First-principles data

Compound	System	Method	Remark	ε(+1/0) − E_VBM, 4H-SiC [eV]
N on C's site with added H near the interface of nitrided SiO2 on the polar faces of 4H-SiC	6.4 Å into the 4H-SiC from interface 1, the Si face, (0001), of 4H-SiC against nitrided SiO2	HISS	one site in one model; a metastable level in HSE06; the passivant doesn't stay bonded at the defect; the same calculation in HSE06 missed its lab check	0.70